DFT results

According to r2SCAN, the AlBiTeO6(10-12) surface [P-31c] has a surface formation energy of 0.93 J/m^2.